DFT results

rev-vdW-DF2 run on RuF5 adsorbed on Ru/Si-terminated CsCl-type RuSi(110) precovered with 4.1 I per nm², 0.97 nm² cell (remark: the surface itself rearranges; an adsorbed state may be short-lived; it may split as it lands) finished: net Bader charge on the adsorbate = -2.16 e, work function change on adsorption = 1.02 eV, highest harmonic wavenumber of the adsorbate = 603 cm-1
rev-vdW-DF2 run on Al(N(CH3)2)3 adsorbed on Al-terminated RuAl(100) precovered with 6.2 CO per nm², A = 1.61 nm² (remark: an adsorbed state may be short-lived) finished: net Bader charge on the adsorbate = 0.21 e, work function change on adsorption = 0.11 eV, highest harmonic wavenumber of the adsorbate = 3019 cm-1
r2SCAN+rVV10 run on WF6 on a bare zinc-blende-phase ZnS(110) slab, molecularly adsorbed at 0.82 per nm² finished: net Bader charge on the adsorbate = -0.31 e, vacuum level shift on adsorption = 0.29 eV
rev-vdW-DF2 run on SiHCl3 adsorbed on Si-terminated IrSi(011) (axes b < a < c) precovered with 19.1 Ir per nm², A = 1.57 nm² (remark: the surface itself rearranges; it may split as it lands) finished: net Bader charge on the adsorbate = 0.09 e, work function change on adsorption = -0.49 eV, highest harmonic wavenumber of the adsorbate = 2161 cm-1
rev-vdW-DF2 run on CH3O adsorbed on Mo(110) with an O precoverage of 6.2 nm⁻², A = 1.12 nm² finished: net Bader charge on the adsorbate = -0.53 e, work function change on adsorption = -0.51 eV, highest harmonic wavenumber of the adsorbate = 3045 cm-1
r2SCAN+rVV10 run on HCOOH adsorbed on hydroxylated wurtzite ZnO(0001), with 5.6 bridging OH per nm², coverage 0.92 per nm², intact (remark: the slab has an unscreened polarization field; at best metastable, as a reacted form is lower in r2SCAN+rVV10; a bond of the surface opens) finished: net Bader charge on the adsorbate = -0.20 e, vacuum level shift on adsorption = 0.97 eV
rev-vdW-DF2 run on SiICH3 on (110)-oriented tetragonal MoSi2 with a mixed Mo/Si terminating layer (remark: some starts fell apart, so it may be short-lived) finished: net Bader charge on the adsorbate = -0.21 e, work function change on adsorption (one adsorbate per 1.25 nm²) = -0.09 eV, highest harmonic wavenumber of the adsorbate = 3032 cm-1
rev-vdW-DF2 run on Ir(100) with adsorbed cyclo-CH2CH2CH2CH2CH2CH2CH2CH finished: net Bader charge on the adsorbate = 0.05 e, work function change on adsorption (one adsorbate per 1.19 nm²) = -0.92 eV, highest harmonic wavenumber of the adsorbate = 2968 cm-1
rev-vdW-DF2 run on N(CH3)2 on Si-precovered (11.8 nm⁻²), Si-terminated Mo3Si(110), A = 1.35 nm² (remark: the surface itself rearranges) finished: net Bader charge on the adsorbate = -0.71 e, work function change on adsorption = -0.46 eV, highest harmonic wavenumber of the adsorbate = 3009 cm-1
rev-vdW-DF2 run on SiH3 adsorbate on the NiSi(111) slab with mixed Ni–Si termination and a pre-existing adlayer of 1.7 CH2CHCH2 units per nm², A = 1.16 nm² finished: net Bader charge on the adsorbate = -0.03 e, work function change on adsorption = 0.10 eV, highest harmonic wavenumber of the adsorbate = 2128 cm-1
rev-vdW-DF2 run on atomically adsorbed hydrogen on Cl-covered CoSi2(111) (Si-terminated, initial Cl coverage 9.9 per nm²), A = 1.12 nm² (remark: the surface itself rearranges; the layer has a lower arrangement that the search missed; may include a further rebuilding of the surface) finished: net Bader charge on the adsorbate = -0.35 e, work function change on adsorption = 0.01 eV, highest harmonic wavenumber of the adsorbate = 1854 cm-1
r2SCAN+rVV10 run on CHF3 adsorbed on amorphous HfO2 with 6.7 F per nm², coverage 0.84 per nm², intact (remark: one small patch, and a learned potential made the glass; the surface is metastable, as it has a lower form) finished: net Bader charge on the adsorbate = -0.02 e, vacuum level shift on adsorption = -0.02 eV
rev-vdW-DF2 run on Al(CH3CH(CH2)CH3)3 adsorbed on Al-terminated θ-CuAl2(001) precovered with 1.1 iPr-amd per nm², 1.83 nm² cell, iPr-amd: N,N'-diisopropylacetamidinate (remark: an adsorbed state may be short-lived) finished: net Bader charge on the adsorbate = -0.22 e, work function change on adsorption = 0.36 eV, highest harmonic wavenumber of the adsorbate = 3022 cm-1
rev-vdW-DF2 run on CH3 on Si-terminated NiSi2(111) with 15.6 Ni atoms per nm² preadsorbed, A = 1.15 nm² finished: net Bader charge on the adsorbate = -0.18 e, work function change on adsorption = -0.04 eV, highest harmonic wavenumber of the adsorbate = 3049 cm-1
rev-vdW-DF2 run on CCHCHCHC adsorbed on Al/Co-terminated CoAl(110) precovered with 13.2 Al per nm², 0.91 nm² cell finished: net Bader charge on the adsorbate = -3.63 e, work function change on adsorption = -0.31 eV, highest harmonic wavenumber of the adsorbate = 3069 cm-1
rev-vdW-DF2 run on Cu(cyclo[CH2CH2CHCHCH2CHCHCH]) adsorbed on Al/Cu-terminated η2-CuAl(001) (axes b < c < a) finished: net Bader charge on the adsorbate = -0.94 e, work function change on adsorption (one adsorbate per 1.23 nm²) = -0.47 eV, highest harmonic wavenumber of the adsorbate = 3046 cm-1
rev-vdW-DF2 run on SiCH3 adsorbed on the Si-terminated HfSi(210) surface (b < c < a) finished: net Bader charge on the adsorbate = -0.39 e, work function change on adsorption (one adsorbate per 1.07 nm²) = -0.24 eV, highest harmonic wavenumber of the adsorbate = 3024 cm-1
rev-vdW-DF2 run on CH2 on Rh(111) with 2.5 Me-amd nm⁻² preadsorbed, 1.57 nm² cell, Me-amd: N,N'-dimethylacetamidinate finished: net Bader charge on the adsorbate = -0.31 e, work function change on adsorption = -0.03 eV, highest harmonic wavenumber of the adsorbate = 2935 cm-1
rev-vdW-DF2 run on SiH3 adsorbed on Ni-terminated δ-Ni2Si(100) (axes b < a < c) precovered with 22.9 Ni per nm², A = 1.05 nm² finished: net Bader charge on the adsorbate = 0.17 e, work function change on adsorption = 0.05 eV, highest harmonic wavenumber of the adsorbate = 2125 cm-1
rev-vdW-DF2 run on CH3 adsorbed on Si-terminated C54-TiSi2(111) precovered with 10.3 CH3 per nm², 1.36 nm² cell (remark: the surface itself rearranges; the layer rearranges into a lower form than its reference; the layer has a lower arrangement that the search missed; may include a further rebuilding of the surface) finished: net Bader charge on the adsorbate = -0.70 e, work function change on adsorption = -0.03 eV, highest harmonic wavenumber of the adsorbate = 3084 cm-1
rev-vdW-DF2 run on CH2CHCH2-precovered Ru(0001) (2.9 CH2CHCH2 per nm²) with adsorbed NO, A = 1.02 nm² finished: net Bader charge on the adsorbate = -0.78 e, work function change on adsorption = 0.32 eV, highest harmonic wavenumber of the adsorbate = 1319 cm-1
r2SCAN+rVV10 run on MoCl5 on an otherwise clean Ni(111) surface, molecularly adsorbed at 1.20 per nm² finished: net Bader charge on the adsorbate = -1.12 e, work function change on adsorption = 0.91 eV, magnitude of the adsorbate's Hirshfeld spin moment = 2.11 μB
rev-vdW-DF2 run on HfBr adsorbed on the Hf/N termination of HfN(100) finished: net Bader charge on the adsorbate = -0.08 e, work function change on adsorption (one adsorbate per 1.03 nm²) = 0.41 eV, highest harmonic wavenumber of the adsorbate = 177 cm-1
rev-vdW-DF2 run on atomic O adsorbed on Si-terminated NbSi2(10-12) precovered with 13.7 O per nm², 1.53 nm² cell (remark: the surface itself rearranges; the layer rearranges into a higher form than its reference, and a lower one may exist; the layer has a lower arrangement that the search missed; may include a further rebuilding of the surface) finished: net Bader charge on the adsorbate = -1.60 e, work function change on adsorption = 0.03 eV, highest harmonic wavenumber of the adsorbate = 691 cm-1
r2SCAN+rVV10 run on Pt(MeCp)Me3 adsorbed on bare Cu(100), coverage 0.99 per nm², intact (remark: partly dissociated, with a bond stretched by over 18%) finished: net Bader charge on the adsorbate = -0.65 e, work function change on adsorption = -0.86 eV
r2SCAN+rVV10 run on HCOOH adsorbate on a clean InP(110) substrate, molecularly adsorbed at 0.68 per nm² finished: net Bader charge on the adsorbate = -0.06 e, vacuum level shift on adsorption = -0.31 eV
r2SCAN+rVV10 run on RuCp2 adsorbed on bare Nb(110), coverage 0.81 per nm², intact (remark: partly dissociated, with a bond stretched by over 18%) finished: net Bader charge on the adsorbate = -2.20 e, work function change on adsorption = -1.15 eV
r2SCAN+rVV10 run on Zr(NEtMe)4 adsorbed on bare TiN(111), ending in Ti, coverage 0.68 per nm², intact (remark: the slab's magnetism is unchecked; the slab's magnetism is probably much exaggerated; at best metastable, as a reacted form is lower in r2SCAN+rVV10) finished: net Bader charge on the adsorbate = -1.15 e, work function change on adsorption = -1.57 eV, magnitude of the adsorbate's Hirshfeld spin moment = 0.68 μB
r2SCAN+rVV10 run on Ru(EtCp)2 adsorbed on chlorinated rutile TiO2(110), with 2.6 terminal Cl and 2.6 bridging Cl per nm², molecularly adsorbed at 0.87 per nm² (remark: the gap nearly closes, so it's sensitive to the cell and method) finished: net Bader charge on the adsorbate = 0.31 e, vacuum level shift on adsorption = -1.16 eV, magnitude of the adsorbate's Hirshfeld spin moment = 0.29 μB
r2SCAN+rVV10 run on Zr(NMe2)4 adsorbed on bare Cu2O(111), molecularly adsorbed at 0.81 per nm² finished: net Bader charge on the adsorbate = 0.22 e, vacuum level shift on adsorption = -1.11 eV
r2SCAN+rVV10 run on clean alpha-phase Al2O3(1-102) substrate after NH2 adsorption, molecularly adsorbed at 0.82 per nm² finished: net Bader charge on the adsorbate = -0.07 e, vacuum level shift on adsorption = -0.58 eV, magnitude of the adsorbate's Hirshfeld spin moment = 0.87 μB
r2SCAN+rVV10 run on NO adsorbed on bare MgO(100), coverage 0.71 per nm², intact finished: net Bader charge on the adsorbate = -0.17 e, vacuum level shift on adsorption = 0.12 eV, magnitude of the adsorbate's Hirshfeld spin moment = 0.96 μB